Computed values

With GGA-PBEsol, we obtain for AlIn2GaPSb3 [Pm] a volume per atom of 29.3 A^3/atom.
Calculations on CaNiO2 [Cmcm, orthorhombic] with GGA-PBEsol yield a formation energy per atom of -1.91 eV/atom.